Calculated properties

| formula | symmetry | theory | remark | minimum optical phonon frequency ω_min at the Γ point (imaginary modes negative) [1/cm] |
|---|---|---|---|---|
| hafnium vanadium nitride HfV2N2 | Immm, orthorhombic | PET-OMAD-S (machine-learned potential) | - | 131.1 |
| Sc3PdNi2 | P4/mmm | MACE-MPA-0 (machine-learned potential) | - | 78.83 |
| Ca-Au-Li compound CaAuLi3 | I4mm, tetragonal | GGA-PBEsol | - | 120.5 |
| Zr-Pd-Ga compound ZrPdGa | P63/mmc, hexagonal | HSE | - | 86.01 |
| PbBi3Fe3TiO12 | R3, rhombohedral | MACE-MPA-0 (machine-learned potential) | - | 49.75 |
| PdPtFe6 | P-6m2 | MACE-MPA-0 (machine-learned potential) | - | 74.66 |
| magnesium zirconium nitride MgZr4N5 | Immm, orthorhombic | GGA-PBEsol | - | 141.2 |
| manganese palladium oxide MnPdO4 | P21/c, monoclinic | SevenNet-l3i5 (machine-learned potential) | - | 100.0 |
| Sn2S2SeTe | P21/m, monoclinic | PET-OMat-S (machine-learned potential) | doubtful: it relaxed to a cell whose proportions differ from the given one's by over 8% | 31.25 |
| tantalum titanium oxide TaTi3O8 | R-3, rhombohedral | GGA-PBEsol | - | -167.0 |
| Sn2Ge3 | R3m | PET-OMat-S (machine-learned potential) | - | 31.52 |
| cesium rubidium platinum carbide CsRbPtC2 | P3m1, trigonal | MACE-MPA-0 (machine-learned potential) | - | 31.06 |
| Mn-Fe compound MnFe3 | Pmmn, orthorhombic | MEAM (force field) | - | 114.8 |
| Co2AgNi | P4/mmm | EAM (force field) | - | 129.6 |
| gallium aluminum selenide GaAlSe2 | P-6m2, hexagonal | rev-vdW-DF2 | - | 18.83 |
| platinum indium germanide Pt5InGe | P4/mmm, tetragonal | HSE | - | 67.23 |